Calculated properties

[LDA] hauerite (MnS₂): spin moment of manganese = 0.98 μB; vs measured: ordered moment 5 μB (for Mn, 4.2 K)
[revPBE] Br₄Ti in Pa-3, cubic (remark: it relaxed far from the starting structure): lattice parameter a = 14.591 Å; vs measured: a = 11.25 Å (cubic, SnI4 type)